Calculated properties

non-SCC DFTB+LJ (tight binding) predicts that 3R-MoS2 [R3m] (+1% biaxial strain in the (0001) plane) has a CBM effective mass of 0.85 m_0. When MoS2 (P63/mmc) is measured, the electron mass is 0.85 m_e (approximate, electron-doped surface layer, density of order 1e13 cm-2, ARPES).
DFT (PBEsol) predicts that hexagonal CaBPF₁₀ [P6̄2m] has a CBM effective mass of 0.75 m_0.
DFT (PBEsol) predicts that orthorhombic LiMgP [Pnma] (remark: doubtful) has a CBM effective mass of 0.31 m_0.
DFT (PBEsol) predicts that rhombohedral Mg₂ZrSiO₆ [R3] has a CBM effective mass of 0.77 m_0.
r²SCAN+D3(BJ) gives triclinic SnSeS [P1] (+1% biaxial (001) strain at constant perpendicular cell length) a CBM effective mass of 0.34 m_0.
optB88-vdW predicts that HfCl4 [P2/c] (-3% uniaxial strain along [001], other dimensions held) has a CBM effective mass of 2.24 m_0.
DFT (PBEsol) predicts that GeSi3O8 [C2/m] (+1% biaxial strain in the (001) plane) has a CBM effective mass of 0.43 m_0.
r2SCAN meta-GGA gives monoclinic ordered Hg₀.₁₂₅Zn₀.₈₇₅Te [Pm] (biaxially strained by -1.5% in the (010) plane) a CBM effective mass of 0.10 m_0.